First-principles data

rhombohedral Sb2SSeTe (R3m, no. 160), biaxial ε_∥ = -2.25%, (0001) plane; PET-MAD-S 1.6+D3(BJ) (machine-learned potential); strain energy 6.914 meV atom⁻¹; mean in-plane stress (negative in compression) -1.789 GPa
B4 MgS, biaxial ε_∥ = -1.6%, (0001) plane; PET-OMat-S (machine-learned potential); strain energy 3.157 meV atom⁻¹; mean in-plane stress (negative in compression) -1.437 GPa
Ruddlesden-Popper Sr2TiO4 (I4/mmm, no. 139), biaxial ε_∥ = +2%, (110) plane; PW91; strain energy 8.551 meV atom⁻¹; mean in-plane stress (negative in compression) 4.712 GPa
tetragonal Sc4CuAgAl2 (P4/mmm, no. 123), biaxial ε_∥ = -1%, (001) plane; MACE-MPA-0 (machine-learned potential); strain energy 1.086 meV atom⁻¹; mean in-plane stress (negative in compression) -0.877 GPa
hexagonal LiHg3 (P63/mmc, no. 194), under biaxial strain of +3.6% in the (0001) plane, other dimensions fixed; PBEsol (remark: doubtful); strain energy 13.24 meV atom⁻¹
orthorhombic HfSnO4 (Cmmm, no. 65), under biaxial strain of +3% in the (001) plane, other dimensions fixed; LDA; strain energy 28.92 meV atom⁻¹; mean in-plane stress (negative in compression) 11.85 GPa
cubic MnCo (Pm-3m, no. 221), biaxial ε_∥ = -1.5%, (111) plane; PET-OMat-S (machine-learned potential); strain energy 6.077 meV atom⁻¹; mean in-plane stress (negative in compression) -5.819 GPa
monoclinic TiSiN2O (Cc, no. 9), -1% axial strain in the [001] direction; SevenNet-0 (machine-learned potential); strain energy 0.540 meV atom⁻¹; uniaxial stress (tension positive) -1.174 GPa
orthorhombic Cu2AuAg (Pmm2, no. 25), under biaxial strain of +1% in the (001) plane, other dimensions fixed; PBE; strain energy 2.665 meV atom⁻¹; mean in-plane stress (negative in compression) 2.658 GPa
Fe5Ni3 (C222), +1% biaxial strain in the (001) plane; SevenNet-0 (machine-learned potential); strain energy 1.682 meV atom⁻¹; mean in-plane stress (negative in compression) 2.323 GPa
orthorhombic LiC (Immm, no. 71), +3% axial strain in the [001] direction; PBE; strain energy 2.068 meV atom⁻¹; uniaxial stress (tension positive) 2.381 GPa
Al2TaNbS8 (C2), +3% biaxial strain in the (001) plane, other dimensions held; MACE-MPA-0 (machine-learned potential); strain energy 5.499 meV atom⁻¹; mean in-plane stress (negative in compression) 0.973 GPa
monoclinic Si8CGe7 (C2, no. 5), biaxial ε_∥ = +0.75%, (001) plane; PBEsol; strain energy 1.225 meV atom⁻¹; mean in-plane stress (negative in compression) 1.375 GPa
Hg2Zn2SeTe3 (Pm), +2% biaxial strain in the (001) plane, other dimensions held; PBE; strain energy 6.189 meV atom⁻¹; mean in-plane stress (negative in compression) 1.713 GPa
monoclinic NaLiMn3O6 (C2, no. 5), +3% axial strain in the [100] direction; CHGNet 0.3.0 (machine-learned potential); strain energy 3.897 meV atom⁻¹; uniaxial stress (tension positive) 3.776 GPa
MgCd2SeTe2 (Cm), -1.5% uniaxial strain along [010]; MACE-MPA-0+D3(BJ) (machine-learned potential); strain energy 0.802 meV atom⁻¹; uniaxial stress (tension positive) -0.539 GPa
tetragonal SnSiO4 (I41md, no. 109), +0.5% axial strain in the [001] direction; rigid-ion Morse (force field); strain energy 0.342 meV atom⁻¹; uniaxial stress (tension positive) 2.127 GPa
tetragonal Ga4NP3 (P-4m2, no. 115), +2.25% [100]/[001] shear strain; GFN1-xTB (tight binding); strain energy 1.513 meV atom⁻¹; shear stress 1.079 GPa
rhombohedral K2ClBr (R-3m, no. 166), under biaxial strain of +1% in the (0001) plane, other dimensions fixed; r²SCAN+D3(BJ); strain energy 0.593 meV atom⁻¹; mean in-plane stress (negative in compression) 0.400 GPa
rhombohedral Ge2BiSbTe5 (R3m, no. 160), under biaxial strain of -1.5% in the (0001) plane, other dimensions fixed; LDA; strain energy 4.557 meV atom⁻¹; mean in-plane stress (negative in compression) -1.622 GPa
rhombohedral Zr3Si3N8 (R3, no. 146), biaxial ε_∥ = -2.4%, (0001) plane; PET-OMat-S (machine-learned potential); strain energy 11.99 meV atom⁻¹; mean in-plane stress (negative in compression) -7.034 GPa
2H-CuAlO2 (P63/mmc), -3.6% biaxial strain in the (0001) plane; optB88-vdW; strain energy 30.85 meV atom⁻¹; mean in-plane stress (negative in compression) -14.45 GPa
monoclinic Cs2PNO6 (Pm, no. 6), under biaxial strain of +2% in the (100) plane, other dimensions fixed; PET-MAD-S 1.6 (machine-learned potential) (remark: doubtful: it relaxed to a cell whose proportions differ from the given one's by over 8%); strain energy 1.405 meV atom⁻¹; mean in-plane stress (negative in compression) 0.501 GPa
hexagonal WMoCo6 (P-6m2, no. 187), biaxial ε_∥ = +0.5%, (0001) plane; EAM (force field); strain energy 0.664 meV atom⁻¹; mean in-plane stress (negative in compression) 1.710 GPa